{"compound": "ordered HfS1.2Se0.8", "space_group": "C2/m, monoclinic", "system": "sheet, number of layers: 2", "method": "r²SCAN+D3(BJ)", "hole mass (harmonic mean over directions) [m_e]": 0.235}
{"compound": "CsCa2O6I", "space_group": "R3, rhombohedral", "method": "r2SCAN", "remark": "doubtful", "hole mass (harmonic mean over directions) [m_e]": 3.611}